First-principles data

Tc2OBr2Cl4 (space group C2/m, #12) / r2SCAN+rVV10 / magnetic moment 0.00 μB per atom
Li3CaCuTe3 (space group P21/m, #11) / r2SCAN+rVV10 / crystal density 4.43 g/cm³ / formation energy with respect to competing phases 40 meV atom⁻¹ / cohesive energy 3.46 eV/atom
CaBeMn3O8 (space group R-3m) / HSE06 / volume 10.2 Å3/atom
LiCu3Mn5O12 (space group I212121, #24) / r2SCAN+U / highest magnetic moment on any atom 3.42 μ_B / magnetization 0.82 T / magnetic energy difference ΔE = E_other − E_FM (lowest-energy other order) -16 meV per magnetic atom
Ba2V3(PF6)F18 (space group P1) / HSE06 / theoretical VBM–CBM gap 4.87 eV
Ba3Sn4Ge2 (space group Pnma, #62), (100) slab / r2SCAN / specific surface energy 0.44 J/m²
SrTaSO7 (space group P1, #1) / r2SCAN / theoretical VBM–CBM gap 3.46 eV
Zn2GeN2 (space group P1, #1) / r2SCAN / ΔE_f -0.22 eV/atom
V6BiP (space group F4132, #210) / r2SCAN / volume 13.9 Å3/atom
Ca4P2Te (space group I-42d, #122), (211) slab / r2SCAN+rVV10 / specific surface energy 0.86 J/m²
MgZr2O5 (space group Cmcm, #63) / G0W0 with the Bethe-Salpeter equation (from r2SCAN) (remark: estimated for the indirect exciton, with the direct one at 6.01 eV) / theoretical optical gap E_opt from G_0W_0 plus the Bethe-Salpeter equation 5.89 eV
CaFeRuO4 (space group P21/m, #11) / r2SCAN+U / magnetic moment 0.14 μB per atom
Mg6Ni3Fe2O12 (space group P-3m1) / r2SCAN+U / crystal density 4.68 g/cm³ / formation energy with respect to competing phases 37 meV atom⁻¹
LaLuMgAl (space group F-43m, #216) / r2SCAN / ΔE_f -0.26 eV/atom
Be8SiC5 (space group I-4m2) / r2SCAN / shear modulus μ 235 GPa / Young's modulus 512 GPa
TaMnFe3Ge (space group P63mc, #186) / r2SCAN / anisotropy field μ0H_A (self-consistent r2SCAN) -2.3 T / dimensionless magnetic hardness calculated self-consistently with r²SCAN 0.00 / theoretical limit of the maximum energy product (self-consistent r2SCAN) 0 kJ/m³ / magnetization μ_0M (r2SCAN) 1.32 T